Simulation summary

Task: estimate the rSCAN result for BaCa3Zr4O12 (space group P-42m) (remark: doubtful: it includes the strain energy of another functional's geometry).
Answer: energy of mixing from BaZrO3 and CaZrO3 in the I4/mcm structure 16.11 meV/atom